First-principles data

FeSi$_2$ in No. 123 by PET-OMat-S (machine-learned potential) (remark: without LO-TO splitting) => highest optical phonon frequency at Γ 533 1/cm